First-principles data

formula & space group & system & functional & remark & cut-off frequency below which phonon modes account for 50% of the lattice heat conduction [THz] & mean free path below which phonons carry 50% of the heat [nm] \\
\hline
BN & F-43m & P on B's site, charge +2, no free-carrier scattering, 1e20 defects/cm³, 300 K, relaxation-time approximation & PBEsol (partly with r²SCAN force constants) + T-matrix and Boltzmann transport & the same calculation in r2SCAN missed its lab check on dopants that give free carriers; the defect's scattering is probably a little low & 7.5 & 410 \\